| Formula | System | Theory | Remark | Result |
|---|---|---|---|---|
| gaseous SnCl2(thf) | name: dichloro(tetrahydrofuran)tin | binary-encounter-Bethe (BEB) theory on G0W0 levels//ωB97X-D3(BJ) | not checked against measurements | total electron ionization cross section at 10 eV 0.181 Å²; total electron ionization cross section at 12 eV 1.20 Å²; total electron ionization cross section at 15 eV 4.21 Å²; total electron ionization cross section at 20 eV 9.58 Å²; total electron ionization cross section at 30 eV 17.1 Å²; total electron ionization cross section at 50 eV 22.8 Å² |
| Si-site Mo at the coincidence heterointerface of CoSi2(111) (Si termination) with TaN(0001) (WC prototype, N termination) | one solute atom per 0.86 nm², with TaN strained -2.2% and -2.2% to fit a 7:12 surface-cell match at 10.9° rotation | DFT (PBEsol) | the same calculation in r2SCAN missed its lab check; an idealized interface, with no sites tried inside the TaN; a lower structure may exist; the clean interface may be only metastable; the conductor would break within itself first; the fracture surfaces are metastable | free-surface minus interface segregation energy per solute atom (Rice-Wang, negative = embrittling), with the solute on the CoSi2 fracture surface 0.54 eV |
| the reaction Ir(CH2CHCH2)(CO)3* → Ir(CO)3* + CH2CHCH2* on Ir(111) precovered with 3.1 CH2CHCH2 per nm² | 1.61 nm² cell | rev-vdW-DF2 | the barrier may be far too high, as the path may not begin at the reactant's lowest pose | Ir–C distance in the transition state, breaking bond 3.08 Å; imaginary frequency of the transition state (magnitude, rigid slab) 41 1/cm; Bader charge on the adsorbate in the transition state (net) -0.56 e; zero-point energy correction to the forward activation energy -0.04 eV |
| adsorbate-free Ge(100) with tilted dimers in a p(2×2) arrangement | band of the Mo-Cl stretch of Cl bonded to Mo (one mode per cell) at the reacting site before the step MoO2Cl* → MoO2* + Cl* (earlier: MoO2Cl2 dissociates at its bond to Cl), 1.3 nm² surface cell | rev-vdW-DF2 | - | average length of the bonds undergoing the stretching vibration 2.273 Å |